First-principles data

PBEsol run on Sc5S6 (space group C2/m), wavelength: 633, thickness: 10 finished: color coordinate a* = -10, CIE b* = -15, chroma = 18, flat-surface solar absorptance = 53 %, daylight transmittance at a film thickness of 10 nm = 79 %, spectral bandwidth of optical hyperbolicity = 0.00 eV
r2SCAN+rVV10 run on potassium molybdenum sulfide (KMo₃S₃) (space group P6₃/m, No. 176), wavelength: 633, thickness: 10 finished: color coordinate a* = 0.00, CIE b* = -9, chroma = 9, flat-surface solar absorptance = 64 %, daylight transmittance at a film thickness of 10 nm = 45 %, spectral bandwidth of optical hyperbolicity = 0.50 eV
r²SCAN run on Mg5Ta3N8 (space group R-3m), wavelength: 633, thickness: 10 finished: color coordinate a* = -2, CIE b* = -8, chroma = 8, flat-surface solar absorptance = 69 %, daylight transmittance at a film thickness of 10 nm = 78 %, spectral bandwidth of optical hyperbolicity = 0.11 eV
r²SCAN run on yttrium germanide (Y₃Ge₂) (space group P4/mbm, No. 127) finished: color coordinate a* = 0.00, CIE b* = 3, smallest principal value of ħω_p = 1.79 eV, daylight transmittance at a film thickness of 10 nm = 28 %, reflectance at 633 nm = 44 %, ΔR between polarizations at 633 nm = 3 points
r²SCAN run on yttrium sulfide (Y₄S₅) (space group I4/m, No. 87), wavelength: 633, thickness: 10 finished: color coordinate a* = 46, CIE b* = 2, chroma = 46, flat-surface solar absorptance = 52 %, daylight transmittance at a film thickness of 10 nm = 89 %, spectral bandwidth of optical hyperbolicity = 0.00 eV
r²SCAN run on Sc3SiC (space group Pm-3m), wavelength: 365, thickness: 10 finished: color coordinate a* = 0.00, CIE b* = 4, chroma = 4, flat-surface solar absorptance = 55 %, daylight transmittance at a film thickness of 10 nm = 29 %, spectral bandwidth of optical hyperbolicity = 0.00 eV
r²SCAN run on hafnium nitride (Hf₇N₈) (space group P1̄, No. 2), wavelength: 633, thickness: 10 finished: color coordinate a* = -1, CIE b* = 57, chroma = 57, flat-surface solar absorptance = 39 %, daylight transmittance at a film thickness of 10 nm = 69 %, spectral bandwidth of optical hyperbolicity = 0.00 eV
r2SCAN+rVV10 run on Cs₂HgSbBr₆ (space group Fm3̄m, No. 225), wavelength: 633, thickness: 10 finished: color coordinate a* = -11, CIE b* = 18, chroma = 21, flat-surface solar absorptance = 76 %, daylight transmittance at a film thickness of 10 nm = 60 %, spectral bandwidth of optical hyperbolicity = 0.00 eV